Simulation summary

HSE06 hybrid DFT predicts that AgInSeTe [I212121] has a theoretical lowest direct bandgap of 0.931 eV.
r2SCAN meta-GGA predicts that BaMnSnSb [Cmcm] has a magnetization M of 1.05 μB/atom.